DFT results

| compound | symmetry | system | functional | remark | result | measured |
|---|---|---|---|---|---|---|
| RbAgZnS2 | C2/c | on the lattice of RbNaZnS2 | GGA-PBEsol | without LO-TO splitting | highest optical phonon frequency at Γ 288 cm-1 | - |
| CoMo2 | I4/mcm | - | GGA-PBEsol | - | lowest optical phonon frequency at Γ (imaginary shown as negative) 109.5 cm-1 | - |
| InHgNO | Pmc2_1 | - | r²SCAN | - | formation energy per atom -0.21 eV/atom | - |
| W6AlGa2C3 | Cm | - | HSEsol | - | calculated VBM–CBM gap 0.00 eV | - |
| Sn2InAgBa | Imm2 | - | PET-MAD-S 1.6 (machine-learned potential) | - | formation energy per atom -0.49 eV/atom | - |
| Ba2LaBiO6 | Fm-3m | - | revM06 | - | calculated VBM–CBM gap 5.93 eV | Ba2LaBiO6 (phase not stated): optical gap 1.77 eV (powder, diffuse reflectance) |
| NaGaSiO4 | I-4 | - | PET-OMAD-S (machine-learned potential) | - | bulk elastic modulus 51 GPa | - |
| Ru3WSi4 | R3 | - | r²SCAN | - | average volume per atom 13.3 Å^3/atom | - |
| NbTaHf2N4 | P3m1 | - | r²SCAN | - | density of states N(E) averaged over approximately E_F ± 0.2 eV 0.245 states/eV per atom | - |
| In2Ir | I4/mcm | - | r²SCAN | - | density of states N(E) averaged over approximately E_F ± 0.2 eV 0.461 states/eV per atom; G_Hill 44.36 GPa; VRH-averaged elastic modulus E 116.3 GPa; elastic stiffness constant C11 154.0 GPa; elastic stiffness constant C12 103.6 GPa; elastic stiffness constant C13 59.83 GPa | - |
| WNb2 | I4/mmm | - | rMS-RPBEl | - | average volume per atom 17.1 Å^3/atom | - |
| Ca4Cu2SbAsBi2 | Cm | - | r²SCAN | - | first-shell ⟨d⟩ at the Cu site 2.858 Å | - |